First-principles data

| Crystal | Symmetry | Case | Method | Remark | Top optical phonon [cm⁻¹] |
|---|---|---|---|---|---|
| Sr3STe2 | #164 | - | PET-OMat-S (machine-learned potential) | without LO-TO splitting | 199 |
| AlBN2 | #115 | under an applied pressure of 10 GPa | DFT-PBEsol | without LO-TO splitting | 970 |
| PtMn | Pm-3m | - | AM05 | not the ground state; without LO-TO splitting | 209 |
| AlGeSb | P-3m1 | - | PET-OMAD-S (machine-learned potential) | without LO-TO splitting | 379 |
| KLa2NbO6 | #12 | biaxially strained by +3% in the (010) plane | DFT-r2SCAN | without LO-TO splitting | 772 |
| Ti2W | C2/m | - | EAM (force field) | without LO-TO splitting | 317 |
| chalcopyrite CuBSe2 | #122 | biaxially strained by +1% in the (001) plane | DFT-PBEsol | without LO-TO splitting | 579 |
| Ga3AlP2Bi2 | #38 | - | PET-OMat-S (machine-learned potential) | without LO-TO splitting | 369 |
| double perovskite NaLa2TaO6 | - | [100] axis strained uniaxially by +2% | DFT-r2SCAN | without LO-TO splitting | 735 |
| TiWInC | #187 | - | PET-OMAD-S (machine-learned potential) | without LO-TO splitting | 692 |
| Al3BP3As | #25 | - | DFT-r2SCAN | without LO-TO splitting | 636 |
| ScWN3 | #161 | - | SevenNet-0 (machine-learned potential) | without LO-TO splitting | 661 |
| BaSr3O4 | Pm-3m | +2% biaxial strain in the (001) plane | optB88-vdW | without LO-TO splitting | 323 |
| ZrSn2S4Se2 | Cm | +1.5% biaxial strain in the (010) plane | rVV10 | without LO-TO splitting | 306 |
| TiAs | #187 | biaxially strained by -2% in the (0001) plane | MACE-MPA-0 (machine-learned potential) | without LO-TO splitting | 228 |
| Ni6SnSb | #187 | - | DFT-r2SCAN | without LO-TO splitting | 266 |